DFT-r2SCAN gives Au2TiF6 (P-31m) a mean electron mass of 0.83 electron masses.

PBEsol+D3(BJ) predicts that anorpiment (arsenious sulfide) (pressurized to 1 GPa) (remark: doubtful: it relaxed to a cell whose proportions differ from the given one's by over 8%) has a mean electron mass of 0.42 electron masses.